Computed values

Compound	System	Functional	Remark	Signed height of the middle anion over the average metal z at s = 2.04 Å [Å]	Signed height of the middle anion over the average metal z at s = 2.29 Å [Å]
1L Al2SeTe2 (α-In2Se3 prototype, bottom→top Te-Al-Se-Al-Te)	single-domain polarization reversal in a frozen cell, starting from fourfold metal below, sixfold above, reaction coordinate s = path length in all-atom coordinates	r²SCAN+rVV10	not checked against measurements	0.06	0.00